| Compound | Symmetry | System | Method | Remark | Heat of formation [eV per atom] |
|---|---|---|---|---|---|
| NbSeSI2 | P-1, No. 2 | ultrathin sheet, 1 layer | SevenNet-l3i5 (machine-learned potential) | doubtful: it includes the strain energy of another functional's geometry | -0.67 |
| Cu12Al3Ge | Im-3m, No. 229 | - | r²SCAN | - | -0.13 |
| ordered GeSe0.5Te0.5 | Pmc2_1, No. 26 | ultrathin sheet, 1 layer | MS1 | doubtful: it includes the strain energy of another functional's geometry | -0.03 |
| ScPbIO6 | P312 | - | HSE06 | doubtful: it includes the strain energy of another functional's geometry | -1.51 |